[DFT-HSE06] orthorhombic Y2Ir4RhB4 [Fmmm, No. 69], nickel replacing iridium (Ni_Ir) (site 1 of 2), 1 out of 12: average DOS within approximately ±0.4 eV of the Fermi level = 0.260 states/eV per atom
[AM05] hexagonal Ba5Al6 [P-6m2, No. 187], lanthanum replacing barium (La_Ba) (16-fold site), 1 out of 15: average DOS within approximately ±0.4 eV of the Fermi level = 0.700 states/eV per atom